Formula & Space group & Theory & Θ$_{D}$ (elastic) [K] \\
\hline
Cs$_{2}$SeCl$_{4}$Br$_{2}$ & I4/mmm & HSE06 & 123.3 \\
Zr$_{4}$CN$_{3}$ & Cmmm & PBEsol & 698.3 \\
Hf$_{2}$HgI$_{2}$Br$_{2}$ & C2/m & PBEsol & 122.7 \\
Ru$_{4}$Al$_{3}$Sn & Pmmm & PBEsol & 480.4 \\
Zn$_{4}$Se$_{3}$Te & Cm & Stillinger-Weber (force field) & 286.1 \\
NbNi$_{5}$ & Cmmm & r2SCAN & 468.3 \\
HfTaNbC$_{3}$ & Imm2 & PBEsol & 628.3 \\
Fr$_{5}$HF$_{4}$ & I4/m & PBEsol & 127.8 \\
MoCuNi2 & I-4m2 & PBEsol & 383.9 \\
MgZn$_{3}$STe$_{3}$ & R3m & PBEsol & 230.8 \\
Zr4PdAg & Cmmm & HSE06 & 315.5 \\
InGeS$_{3}$ & P-31m & rVV10 & 288.5 \\
In3Si2Bi2 & C2/m & PBEsol & 131.8 \\
Ba$_{3}$Zn$_{2}$O$_{5}$ & Immm & PBEsol & 324.6 \\
Ti$_{2}$RhAl$_{5}$ & Cmmm & PBEsol & 554.9 \\
PtCd2In & P4/mmm & PBEsol & 169.7 \\